DFT results

monoclinic HfO2, titanium atom occupying a hafnium lattice site adjacent to a carbon atom occupying an oxygen lattice site, charge +1, spin 1/2, on the O site with 3 Hf at a mean 2.08 Å, about C1 symmetry, nucleus: Hf with 6 O at 2.03 to 2.24 Å and 1 C at 2.68 Å, 2.68 Å from the atom with the most spin by HSE06 (remark: this charge is never the stable one) => integrated spin magnetization in the atom's Voronoi volume 0.016 electrons, p-orbital spin population in the atom's PAW sphere 0.001 electrons, atomic d spin population ρ_d (PAW sphere) 0.008 electrons
4H-SiC in P63mc, Si on C's site next to Ti on Si's site, 4H polytype, charge +1, spin 1/2, on the quasi-cubic site of C and the quasi-cubic site of Si, about C3v symmetry, nucleus: Si with 4 C at 1.89 to 1.90 Å, 3.36 Å from the atom with the most spin by DD-PBE0 on HSE06 geometries => integrated spin magnetization in the atom's Voronoi volume 0.002 electrons